Simulation summary

Compound	Space group	Theory	Remark	Result
Ag3FePd3O8	C2/m	r2SCAN+U	-	magnetic moment 0.00 μB per atom
Cu3GeSe4	I-42m	r²SCAN	-	mean Bader basin volume (Cu) 14.7 Å³; mean Bader basin volume (Ge) 16.6 Å³; mean Bader basin volume (Se) 27.0 Å³
Ge2TaNbS4	P-6m2	r²SCAN	metallic, and in good metals electrons carry most of the heat	bulk over shear modulus 1.96; longitudinal sound speed 4.72 km/s; transverse sound speed 2.60 km/s; mean sound speed 2.90 km/s; Debye temperature 320 K; minimum lattice thermal conductivity 0.76 W/(m K)
SrLaB12	Fm-3m	r²SCAN	-	states at the Fermi level per eV per atom of its element (Sr 4d) 0.091; states at the Fermi level per eV per atom of its element (La 5d) 0.31; states at the Fermi level per eV per atom of its element (La 4f) 0.095; states at the Fermi level per eV per atom of its element (B 2p) 0.042